{"formula": "4H-SiC(0001) surface with each outermost Si atom capped by a single H", "case": "reaction Si-H* + SiMe3(NMe2) → Si-NMe2* + SiHMe3 (SiMe3(NMe2) = (dimethylamino)trimethylsilane), 0.98 nm² periodic slab model", "xc": "r2SCAN+rVV10", "remark": "this method missed its lab check on barriers; on the hexagonally stacked one of this polytype's two terraces", "surface reaction barrier starting from the adsorbed state [eV]": 3.38, "TS energy relative to separated reactants [eV]": 2.97}
{"formula": "Si (elemental silicon)", "case": "Sb_Si–C_i complex, charge 0, spin 1/2, about Cs symmetry, nucleus: Si with 1 C at 1.77 Å, 2 Si at 2.31 Å and 1 Sb at 2.67 Å, 2.74 Å from the atom with the most spin", "xc": "PBEsol on HSE06 geometries", "net spin within the atom's Voronoi cell [electrons]": 0.017}
{"formula": "an isolated pair of neutral P and Hf atoms", "case": "lowest electronic state found, relative to the separate atoms", "xc": "scalar-relativistic r2SCAN", "remark": "not checked against measurements", "two-body interaction energy at 0.25 Å separation [eV]": 10078.0, "two-body interaction energy at 0.3 Å separation [eV]": 6393.2, "two-body interaction energy at 0.35 Å separation [eV]": 4269.8, "two-body interaction energy at 0.4 Å separation [eV]": 2965.4, "two-body interaction energy at 0.45 Å separation [eV]": 2108.6, "two-body interaction energy at 0.5 Å separation [eV]": 1519.0}
{"formula": "O-transfer step from adsorbed CH3C(O)CH2O to the Cu(111) surface, CH3C(O)CH2O* → CH3C(CH2)O* + O*", "xc": "RPBE//rev-vdW-DF2", "Ea from the adsorbed reactant [eV]": 1.23}
{"formula": "an adlayer of NO on Ni(111)", "case": "0.85 nm² cell", "xc": "r2SCAN+rVV10//rev-vdW-DF2", "remark": "not checked against measurements; lies above a mixture of thinner and denser layers in rev-vdW-DF2", "mean adsorption energy per adsorbate at 10.6 per nm² (negative values mean binding) [eV]": -2.44}
{"formula": "amorphous indium gallium zinc oxide with an atomic ratio of In:Ga:Zn = 5:1:3", "case": "O atom (bonded to 4 In; 3.57 Å from the defect) at interstitial H (charge +1; as a hydroxyl; nearest metals Zn at 2.3 Å, Zn at 2.6 Å, In at 2.6 Å, In at 2.6 Å and Ga at 2.8 Å)", "xc": "HSE06 on r2SCAN geometries", "remark": "such values missed their lab check; a learned potential made the glass; the sign means little, as η is near 1", "¹⁷O quadrupole coupling constant (C_Q) [MHz]": 2.54}
{"formula": "reaction RuCp2(g) + [AlH(CH3)2]3(g) → RuAl(s) + 2 Al(CH3)3(g) + 2 CpH(g) + 1/2 H2(g)", "xc": "rev-vdW-DF2", "remark": "this method missed its lab check, putting depositions too far uphill", "electronic energy of reaction [eV]": 0.02, "free energy change of the reaction at 200 °C, 1 bar of each gas [eV]": -1.93, "free energy change of the reaction at 300 °C, 1 bar of each gas [eV]": -2.33, "free energy change of the reaction at 400 °C, 1 bar of each gas [eV]": -2.72}
{"formula": "non-crystalline SiO2 with 4.1 surface OH groups per square nanometer", "case": "reaction O-H* + HfCl4 → O-HfCl3* + HCl at a full inhibitor layer of benzotriazole (bound by benzotriazole + OH* → C6H4N3* + H2O; 2.1 per nm²), less one molecule per cell,, 1.45 nm² supercell, gas pressure 10 Pa", "xc": "transition-state theory on rev-vdW-DF2//r2SCAN+rVV10", "remark": "not checked against measurements; one patch of a glass that a learned potential made; the reference layer relaxed to a lower form; the slab has a lower form; with estimated vibrations", "log10 of the net rate per site in s⁻¹ at 150 °C, ignoring competing reactions": -0.3, "log10 of the net rate per site in s⁻¹ at 250 °C, ignoring competing reactions": 0.3, "log10 of the net rate per site in s⁻¹ at 350 °C, ignoring competing reactions": 0.3}
{"formula": "zinc-blende GeSi", "sg": "F-43m", "case": "interstitial Mn", "xc": "DD-RSH-CAM", "remark": "a lower state may be missing; a less sure level; this method missed its lab check on levels", "no-phonon line energy for hole trapping by the defect in charge state +1 [eV]": 0.73, "relaxation energy for hole capture in charge state +1 [eV]": 0.10, "emission peak energy for radiative hole capture in charge state +1 [eV]": 0.63, "emission bandwidth at 300 K for hole capture by a center of charge +1 [eV]": 0.17}
{"formula": "Ti in place of one Rh atom in the top plane of the Rh(111) surface", "xc": "r2SCAN+rVV10 on rescaled rev-vdW-DF2 geometries", "remark": "the same calculation in rev-vdW-DF2 missed its lab check on pure metals; the slab may have a lower magnetic state", "substitution energy E_sub (Ti on the Rh site, elemental solid reference states) [eV]": -2.39, "energy change on moving the impurity to this site from an equivalent site 4.3 Å below the surface [eV]": 0.15}
{"formula": "amorphous Si3N4 with 4.3 NH2 and 4.3 NH per nm²", "case": "reaction N-H* + MoCl5 → N-MoCl4* + HCl at a full inhibitor layer of benzenethiol (bound by PhSH + NH2* → C6H5S* + NH3; 3.4 per nm²), 1.16 nm² cell", "xc": "optB88-vdW//r2SCAN+rVV10", "remark": "not checked against measurements; its edge-sharing tetrahedra may be unusually reactive; one patch of a glass that a learned potential made; the slab has a lower form", "TS energy relative to separated reactants [eV]": 1.83, "surface reaction barrier starting from the adsorbed state [eV]": 2.58, "TS energy on the inhibited surface relative to that on the uninhibited surface, each at its best site [eV]": 2.85, "ΔE, separated reactants → adsorbed products [eV]": 1.60, "reaction energy to the fully separated products, referenced to the separated reactants [eV]": 1.19}
{"formula": "Si(110)–SiO2 interface", "case": "Si atom (bonded to 3 O at 1.63 to 1.64 Å and 1 Si at 2.55 Å; 1.4 Å from the defect's centre; 4.5 Å into the amorphous SiO2 from the interface) at an O vacancy (charge 0; 5.5 Å into the amorphous SiO2 from the interface) in a stack", "xc": "PBEsol ΔSCF on HSE06 geometries", "remark": "atoms' shifts narrowly missed their lab check; one small model of the interface; the frozen core made Si's shifts 12% too large in test molecules", "EB(Si 2p, with defect) − EB(Si 2p, same atom without defect) [eV]": -0.53, "Si 2p core-level shift in the initial-state approximation, with respect to the same atom in the absence of the defect [eV]": 0.02, "final-state (screening) contribution to the Si 2p binding energy shift relative to the same atom in the defect-free structure [eV]": -0.55}
{"formula": "amorphous In-Ga oxide (In:Ga = 1:1)", "case": "In atom (bonded to 5 O at 2.08 to 2.19 Å), defect-free, quenched sample 1", "xc": "r2SCAN with semicore states", "remark": "such values missed their lab check, which had only other elements; a learned potential made the glass", "¹¹⁵In nuclear quadrupole coupling constant (C_Q) [MHz]": 263}
{"formula": "RuTi", "sg": "Pm-3m", "case": "Mo migration by the vacancy mechanism, on Ti's site, paired with a vacancy of Ti", "xc": "DFT (r2SCAN)", "molybdenum Bader net charge in the minimum-energy state [e]": 0.62, "Mo magnetic moment in the lowest-energy configuration [Bohr magnetons]": 0.0, "ΔV_rel (ground state) [Å^3]": -6.0, "d_min(Mo-Ru) in the lowest-energy configuration [angstrom]": 2.59, "d_min(Mo-Ti) in the lowest-energy configuration [angstrom]": 3.07}
{"formula": "Sc-doped polar orthorhombic Hf0.5Zr0.5O2 (Pca2₁) with Sc on 6.25% of cation sites and charge-compensating vacancies on 1.56% of O sites", "case": "(001) film, +3% biaxial strain, Hf15Zr15Sc2O63 SQS cell, homogeneous polarization switching with polar and spacer layers interchanged", "xc": "DFT (LDA)", "remark": "the same calculation in r2SCAN+rVV10 missed its lab check; probably an upper bound; real films switch at far lower fields", "homogeneous-switching coercive field from the path's steepest slope, forward [MV/cm]": 33.2, "Ec (intrinsic, max. path slope, backward) [MV/cm]": 30.1}
{"formula": "alpha-quartz GeO2", "sg": "P3121", "case": "interstitial As", "xc": "DD-RSH-CAM", "nearest-neighbor As-O distance (charge state +5) [angstrom]": 1.64, "nearest-neighbor As-O distance (charge state +3) [angstrom]": 1.69, "nearest-neighbor As-O distance (charge state +1) [angstrom]": 1.74, "nearest-neighbor As-O distance (charge state -1) [angstrom]": 1.75}